DFT results

r2SCAN gives a Zn atom (neighbours O at 1.87 and 1.98 Å; nearest metal Ga at 2.96 Å; 1.67 Å from the defect) with the most spin in its sphere at an O vacancy (charge +1; the missing O was bonded to 2 In, 1 Ga and 1 Zn; nearest metals Zn at 1.7 Å, Ga at 1.9 Å, In at 2.3 Å, In at 2.7 Å and Zn at 3.8 Å) in low-density amorphous InGaZnO<sub>4</sub> (5.53 g/cm³) (remark: a learned potential made the glass; this form is never the stable one in HSE06) a s-channel spin population in the atom's projector augmented-wave sphere of 0.098 electrons, a p-orbital spin population in the atom's PAW sphere of 0.072 electrons and a d-orbital spin population in the atom's PAW sphere of -0.008 electrons.
r2SCAN predicts that an O atom (neighbours Ga at 1.87 Å (which has 4 O), Zn at 1.91 Å (4 O), Ga at 2.01 Å (5 O); 3.15 Å from the defect) at an O vacancy (charge +1; the missing O was bonded to 1 In and 2 Zn; nearest metals Zn at 1.7 Å, Zn at 2.2 Å, In at 2.2 Å, Zn at 2.8 Å and In at 3.2 Å) in amorphous In-Ga-Zn oxide (In:Ga:Zn = 1:1:2) (remark: a learned potential made the glass; it may ionize in a larger cell; this form is never the stable one in HSE06) has a s-channel spin population in the atom's projector augmented-wave sphere of 0.003 electrons and a p-orbital spin population in the atom's PAW sphere of 0.022 electrons.
HSE06 on r2SCAN geometries predicts that an O atom (neighbours Ga at 1.87 Å (which has 5 O), Ga at 2.00 Å (5 O), In at 2.25 Å (6 O); 2.87 Å from the defect) at an O vacancy holding one H (charge 0; as H on metal; the missing O was bonded to 1 In, 1 Ga and 1 Zn; nearest metals Ga at 1.9 Å, In at 2.0 Å, Zn at 2.3 Å, In at 2.8 Å and Ga at 3.0 Å) in a-InGaZnO (In:Ga:Zn = 3:2:1) (remark: a learned potential made the glass; it may ionize in a larger cell; this form is never the stable one in HSE06) has a s-channel spin population in the atom's projector augmented-wave sphere of 0.005 electrons and a p-orbital spin population in the atom's PAW sphere of 0.032 electrons.
HSE06 on r2SCAN geometries predicts that an O atom (neighbours Zn at 1.87 Å (which has 3 O), Zn at 2.01 Å (4 O), In at 2.16 Å (5 O), In at 2.34 Å (6 O); 3.56 Å from the defect) at an O vacancy (charge +1; the missing O was bonded to 2 In, 1 Ga and 1 Zn; nearest metals Ga at 1.8 Å, Zn at 2.0 Å, In at 2.5 Å, In at 3.0 Å and Ga at 3.5 Å) in a-InGaZnO (In:Ga:Zn = 5:1:3) (remark: a learned potential made the glass; this form is never the stable one in HSE06) has a s-channel spin population in the atom's projector augmented-wave sphere of 0.003 electrons and a p-orbital spin population in the atom's PAW sphere of 0.055 electrons.
LAK on r2SCAN geometries predicts that a Ga atom (neighbours O at 1.79, 1.83 and 1.85 Å; nearest metal Ga at 2.88 Å; 1.65 Å from the defect) at an O vacancy (charge +1; the missing O was bonded to 3 Ga; nearest metals Ga at 1.6 Å, Ga at 1.9 Å, Ga at 2.4 Å, Zn at 3.5 Å and Zn at 3.7 Å) in a-GaZnO (Ga:Zn = 1:2) (remark: a learned potential made the glass; this form is never the stable one in HSE06) has a s-channel spin population in the atom's projector augmented-wave sphere of 0.046 electrons, a p-orbital spin population in the atom's PAW sphere of 0.073 electrons and a d-orbital spin population in the atom's PAW sphere of 0.013 electrons.
LAK on r2SCAN geometries predicts that an O atom (neighbours Ga at 1.81 Å (which has 4 O), Ga at 1.84 Å (3 O), Zn at 2.03 Å (5 O); 3.06 Å from the defect) at an O vacancy holding one H (charge 0; as H on metal; the missing O was bonded to 2 Ga and 1 Zn; nearest metals Ga at 1.8 Å, Ga at 2.0 Å, Zn at 2.4 Å, Ga at 3.6 Å and Ga at 3.7 Å) in a-GaZnO (Ga:Zn = 1:1) (remark: a learned potential made the glass; this form is never the stable one in HSE06) has a s-channel spin population in the atom's projector augmented-wave sphere of 0.005 electrons and a p-orbital spin population in the atom's PAW sphere of 0.057 electrons.
r2SCAN predicts that an O atom (neighbours Ga at 1.86 Å (which has 3 O), Ga at 1.96 Å (5 O), Ga at 2.05 Å (6 O), Ga at 2.19 Å (5 O); 2.83 Å from the defect) at an O vacancy (charge +1; the missing O was bonded to 3 Ga; nearest metals Ga at 1.8 Å, Ga at 2.0 Å, Ga at 2.3 Å, Ga at 3.2 Å and Ga at 3.7 Å) in amorphous Ga-Zn oxide (Ga:Zn = 5:1) (remark: a learned potential made the glass; this form is never the stable one in HSE06) has a s-channel spin population in the atom's projector augmented-wave sphere of 0.007 electrons and a p-orbital spin population in the atom's PAW sphere of 0.046 electrons.